First-principles data

Crystal	Symmetry	Theory	Formation energy referenced to the C2/m phases of Y$_2$Si$_2$O$_7$ and Lu$_2$Si$_2$O$_7$ [meV/atom]
monoclinic LuO$_7$Si$_2$Y	C2, no. 5	HSE06	-0.216